{"compound": "AlSb (aluminium antimonide)", "system": "interstitial iron, defect charge +1, spin moment 3 μB, concentration 1·10²⁰ cm⁻³, neglecting scattering by free electrons and holes", "method": "r²SCAN + T-matrix and Boltzmann transport", "remark": "this method missed its lab check on dopants that give free carriers; the defect's scattering is probably a little low; leaves out scattering by the defect's spin or reorientation", "reduction in lattice thermal conductivity at room temperature [%]": 50, "increase in inverse thermal conductivity at room temperature [m K/kW]": 16}
{"compound": "4H-SiC", "space_group": "P63mc", "system": "Ga on C's site, 4H polytype, hexagonal (h) C site, neutral, 1 unpaired electron, 1e20 defects/cm³, averaged over directions", "method": "HSE06 (partly with r²SCAN force constants) + T-matrix and Boltzmann transport", "remark": "the same calculation in r2SCAN missed its lab check; leaves out scattering by the defect's spin or reorientation; rough, as its electronic state depends on the k-points", "reduction in lattice thermal conductivity at room temperature [%]": 74, "increase in inverse thermal conductivity at room temperature [m K/kW]": 6.2}
{"compound": "C", "space_group": "Fd-3m", "system": "Ba on C's site, charge -2, no free-carrier scattering, 1e20 defects/cm³", "method": "HSE06 (partly with r²SCAN force constants) + T-matrix and Boltzmann transport", "remark": "the same calculation in r2SCAN missed its lab check on dopants that give free carriers; from a small supercell, whose images affect the defect strongly", "reduction in lattice thermal conductivity at room temperature [%]": 84, "increase in inverse thermal conductivity at room temperature [m K/kW]": 2.0}
{"compound": "ZnInGaO₄ (IGZO)", "space_group": "R3m", "system": "iridium-on-zinc substitution, ordered structure, charge state +3, phonon-carrier scattering neglected, defect concentration 1×10²⁰ cm⁻³, directionally averaged", "method": "PBEsol (partly with r²SCAN force constants) + T-matrix and Boltzmann transport", "remark": "the same calculation in r2SCAN missed its lab check on dopants that give free carriers; the defect's scattering is probably a little low; the real, disordered material conducts heat much less well; probably a little high, from the phonon mesh", "reduction in lattice thermal conductivity at room temperature [%]": 32, "increase in inverse thermal conductivity at room temperature [m K/kW]": 21}
{"compound": "InP (indium(III) phosphide)", "system": "interstitial gold, +1 charge state, 1 × 10²⁰ defects per cm³, excluding phonon scattering by free carriers", "method": "HSE06 (partly with r²SCAN force constants) + T-matrix and Boltzmann transport", "remark": "the same calculation in r2SCAN missed its lab check on dopants that give free carriers; the defect's scattering is probably a little low; rough, as an atom is too loosely held to be harmonic", "reduction in lattice thermal conductivity at room temperature [%]": 77, "increase in inverse thermal conductivity at room temperature [m K/kW]": 48}
{"compound": "GaN (gallium(III) nitride)", "system": "interstitial iron, charge state +3, 5 unpaired electrons, free-carrier scattering neglected, defect concentration 1 × 10²⁰ cm⁻³, directionally averaged", "method": "r²SCAN + T-matrix and Boltzmann transport", "remark": "this method missed its lab check on dopants that give free carriers; the defect's scattering is probably a little low; leaves out scattering by the defect's spin or reorientation", "reduction in lattice thermal conductivity at room temperature [%]": 59, "increase in inverse thermal conductivity at room temperature [m K/kW]": 6.1}
{"compound": "α-Ga2O3", "space_group": "R-3c", "system": "interstitial Ni, charge +2, 2 unpaired electrons, no free-carrier scattering, 1e20 defects/cm³, averaged over directions", "method": "HSE06 (partly with r²SCAN force constants) + T-matrix and Boltzmann transport", "remark": "the same calculation in r2SCAN missed its lab check on dopants that give free carriers; the defect's scattering is probably a little low; leaves out scattering by the defect's spin or reorientation", "reduction in lattice thermal conductivity at room temperature [%]": 18, "increase in inverse thermal conductivity at room temperature [m K/kW]": 15}
{"compound": "zinc-blende boron monoarsenide", "system": "sodium-on-boron substitution, 1E20 defects/cm3 of charge -2, Na shifted off its lattice site (interstitial-like, adjacent vacancy), phonon scattering by carriers not included", "method": "HSE06 (partly with r²SCAN force constants) + T-matrix and Boltzmann transport", "remark": "the same calculation in r2SCAN missed its lab check on dopants that give free carriers; from a small supercell, whose images affect the defect strongly; rough, as a distortion around the defect is nearly unstable", "reduction in lattice thermal conductivity at room temperature [%]": 94, "increase in inverse thermal conductivity at room temperature [m K/kW]": 9.7}
{"compound": "c-indium sesquioxide", "system": "lanthanum-on-indium substitution, In(C2) site, q = +2, without phonon-carrier scattering, n_def = 1e20 cm⁻³", "method": "HSE06 (partly with r²SCAN force constants) + T-matrix and Boltzmann transport", "remark": "the same calculation in r2SCAN missed its lab check on dopants that give free carriers; the defect's scattering is probably a little low", "reduction in lattice thermal conductivity at room temperature [%]": 34, "increase in inverse thermal conductivity at room temperature [m K/kW]": 40}
{"compound": "monoclinic zirconium oxide", "system": "arsenic-on-oxygen substitution, 3-fold O site, q = +5, relaxed to an off-site As_i–V_O-like geometry, no phonon–carrier scattering, defect density 1e20 cm⁻³, isotropic average", "method": "r²SCAN + T-matrix and Boltzmann transport", "remark": "this method missed its lab check on dopants that give free carriers; the defect's scattering is probably a little low; the host's anharmonic force constants fit less well than usual", "reduction in lattice thermal conductivity at room temperature [%]": 34, "increase in inverse thermal conductivity at room temperature [m K/kW]": 49}
{"compound": "wurtzite InN", "space_group": "P63mc", "system": "V on In's site, charge +2, no free-carrier scattering, 1e20 defects/cm³, averaged over directions", "method": "PBEsol (partly with r²SCAN force constants) + T-matrix and Boltzmann transport", "remark": "the same calculation in r2SCAN missed its lab check on dopants that give free carriers; the defect's scattering is probably a little low; the change in the bonds probably reaches beyond the atoms calculated; from a small supercell, whose images affect the defect strongly; the host's gap nearly or wholly closes in this functional", "reduction in lattice thermal conductivity at room temperature [%]": 50, "increase in inverse thermal conductivity at room temperature [m K/kW]": 9.0}
{"compound": "ZnSe (zinc(II) selenide)", "system": "carbon-on-zinc substitution, N_defect = 1E+20 cm-3, zero defect charge", "method": "PBEsol (partly with r²SCAN force constants) + T-matrix and Boltzmann transport", "remark": "the same calculation in r2SCAN missed its lab check; from a small supercell, whose images affect the defect strongly", "reduction in lattice thermal conductivity at room temperature [%]": 42, "increase in inverse thermal conductivity at room temperature [m K/kW]": 40}
{"compound": "tetragonal rutile stannic oxide", "system": "interstitial copper, defect charge +2, spin moment 1 μB, n_def = 1×10²⁰ cm⁻³, scattering by free carriers excluded, direction-averaged", "method": "HSE06 (partly with r²SCAN force constants) + T-matrix and Boltzmann transport", "remark": "the same calculation in r2SCAN missed its lab check on dopants that give free carriers; the defect's scattering is probably a little low; leaves out scattering by the defect's spin or reorientation", "reduction in lattice thermal conductivity at room temperature [%]": 38, "increase in inverse thermal conductivity at room temperature [m K/kW]": 13}
{"compound": "diamond-cubic Ge", "space_group": "Fd-3m", "system": "Nb on Ge's site, neutral, 1 unpaired electron, Nb relaxed off the site, like an interstitial beside a vacancy, 1e20 defects/cm³", "method": "HSE06 (partly with r²SCAN force constants) + T-matrix and Boltzmann transport", "remark": "the same calculation in r2SCAN missed its lab check; leaves out scattering by the defect's spin or reorientation; rough, as its electronic state depends on the k-points", "reduction in lattice thermal conductivity at room temperature [%]": 54, "increase in inverse thermal conductivity at room temperature [m K/kW]": 18}
{"compound": "alpha-aluminium oxide", "system": "zirconium-on-aluminum substitution, uncharged, 1 unpaired spin per defect, 1×10^20 defects per cm³, mean over directions", "method": "PBEsol (partly with r²SCAN force constants) + T-matrix and Boltzmann transport", "remark": "the same calculation in r2SCAN missed its lab check; leaves out scattering by the defect's spin or reorientation; sensitive to a small gap between the defect's levels", "reduction in lattice thermal conductivity at room temperature [%]": 31, "increase in inverse thermal conductivity at room temperature [m K/kW]": 12}
{"compound": "zinc-blende boron monophosphide", "space_group": "F4̄3m", "system": "interstitial chlorine, +1 charge state, 1 × 10²⁰ defects per cm³, excluding phonon scattering by free carriers", "method": "r²SCAN + T-matrix and Boltzmann transport", "remark": "this method missed its lab check on dopants that give free carriers", "reduction in lattice thermal conductivity at room temperature [%]": 60, "increase in inverse thermal conductivity at room temperature [m K/kW]": 3.1}
{"compound": "ZnO (zinc(II) oxide)", "system": "potassium-on-zinc substitution, defects of charge -1 at 1×10²⁰ cm⁻³, no scattering by free electrons or holes, mean over crystal directions", "method": "HSE06 (partly with r²SCAN force constants) + T-matrix and Boltzmann transport", "remark": "the same calculation in r2SCAN missed its lab check on dopants that give free carriers; the defect's scattering is probably a little low", "reduction in lattice thermal conductivity at room temperature [%]": 36, "increase in inverse thermal conductivity at room temperature [m K/kW]": 10}